Computed values

Crystal  Space group  Case  Functional  Remark  γ_surf [J/m2]
Sn2AsI  R-3m, #166  (11-20) slab, thickness t = 6.4 Å  GGA-PBE  doubtful: it includes the strain energy of another functional's geometry  0.3
PdNiGeSi  P21/m  (010) surface, 3.4 Å film  GGA-PBE  doubtful: it includes the strain energy of another functional's geometry  1.4
Pd2Au  Cmcm  (001) surface, 5.9 Å film  EAM (force field)  -  1.4
CdSiN2  R3m  (11-20) surface, 9.5 Å film  SCAN  doubtful: it includes the strain energy of another functional's geometry  0.4